We ran HSE06 on In2HfCl2Br4 in C2/m, #12 and found that its calculated lowest direct bandgap is 3.617 eV.
When Zn4SeSPo2 in I-4 is calculated with HSE06, the calculated lowest direct bandgap is 1.240 eV and the orientationally averaged effective hole mass (harmonic average) is 0.214 m0.
When MgGa2GeN4 in I-42m (-1.5% uniaxial strain along [001]) is calculated with HSE06, the calculated lowest direct bandgap is 3.422 eV, the strain energy per atom is 1.060 meV per atom and the uniaxial stress (+ tensile, − compressive) is -1.917 GPa.
We ran HSE06 on ordered AgScS1.5Se0.5 in C2, #5 ((001) biaxial strain, ε∥ = +2%, ε⊥ = 0) and found that its calculated lowest direct bandgap is 3.123 eV.
We ran HSE06 on CsK2RbAu2P2 in Pm (+2% biaxial strain in the (001) plane, other dimensions held) and found that its calculated lowest direct bandgap is 1.496 eV, its strain energy per atom is 2.981 meV per atom and its average in-plane stress (σxx + σyy)/2 (tensile > 0) is 0.715 GPa.
We ran HSEsol on MgCdSTe in P3m1 (+1% uniaxial strain along [0001], other dimensions held) and found that its calculated lowest direct bandgap is 1.426 eV, its strain energy per atom is 0.612 meV per atom and its uniaxial stress (+ tensile, − compressive) is 0.836 GPa.
We ran GLLB-SC on ScCa2BiO6 in R3, #146 ([0001]–[11-20] shear strain: +2.25%) and found that its calculated lowest direct bandgap is 4.553 eV.
When MgLa2GeO6 in R-3 (at 5 GPa) is calculated with HSE06, the calculated lowest direct bandgap is 6.192 eV.
We ran rMS-RPBEl on K4CdN2 in R-3m, #166 and found that its calculated lowest direct bandgap is 0.867 eV.
When SrBe2P2 in P-3m1, #164 is calculated with HSEsol, the calculated lowest direct bandgap is 1.699 eV.
We ran PBEsol on Na2UO4 in I4/mmm, #139 and found that its calculated lowest direct bandgap is 2.208 eV.
We ran HSE06 on Al7P2AsSb4 in R3m, #160 (lattice parameters set to Ga7P2AsSb4 values) and found that its calculated lowest direct bandgap is 1.088 eV.
We ran HSE06 on ordered Cs0.25Rb0.25K0.5I in P2/m, #10 (at 1 GPa) and found that its calculated lowest direct bandgap is 5.006 eV.
We ran B1WC on PdGeS4 in P2/m, #10 (at 2 GPa) and found that its calculated lowest direct bandgap is 1.541 eV.
We ran TASK on PdAs2 in C2/c, #15 and found that its calculated lowest direct bandgap is 0.843 eV.
When InAl2N3 in Imm2, #44 ((010) biaxial strain, ε∥ = +1%, ε⊥ = 0) is calculated with HSEsol, the calculated lowest direct bandgap is 2.880 eV.